{"compound": "ordered AlSb0.5As0.5", "space_group": "P-4m2, no. 115", "system": "lanthanum-on-aluminum substitution (La_Al), ordered phase of the alloy", "method": "r2SCAN+rVV10", "Bader charge on La for defect charge state q = 0 [e]": 1.57}